| Compound | Space group | Case | Method | Incompressibility [GPa] |
|---|---|---|---|---|
| cubic LiZnAs | F-43m, No. 216 | on the lattice of LiZnP | DFT-PBE | 87 |